1. cubic ordered BaZr<sub>0.5</sub>Ti<sub>0.5</sub>O<sub>3</sub> (Fm-3m): PBEsol (remark: doubtful: the cell and its end members may not have kept one structure) E<sub>mix</sub> (ref. BaZrO<sub>3</sub> and BaTiO<sub>3</sub>, both Pm-3m) -3.647 meV atom⁻¹